Simulation summary

Calculations on the etch step (*O)SiF3 + CHF3(g) → *OCHF2 + SiF4(g) (CHF3 breaking the last Si-O back bond; once the site has reacted with 2 HF) on a-SiO2 (4.1 F/nm²) (reaction site: Si, initial bonds to F: 1.56, 1.57 and 1.57 Å, to O: 1.60 Å, bond broken: 1.60 Å, cell area: 1.45 nm²) with r2SCAN+rVV10 (remark: this method missed its lab check on barriers; a lower path may exist; one patch of a glass that a learned potential made; one site of one small amorphous model; the surface is metastable, as it has a lower form) yield a forward barrier from the adsorbed state of 2.92 eV, a transition-state energy relative to the separated reactants of 2.57 eV, an E(TS) − E(adsorbed products) of 2.88 eV and a max(E_later − E_earlier) over all pairs of states on the reaction pathway, desorption included of 2.92 eV.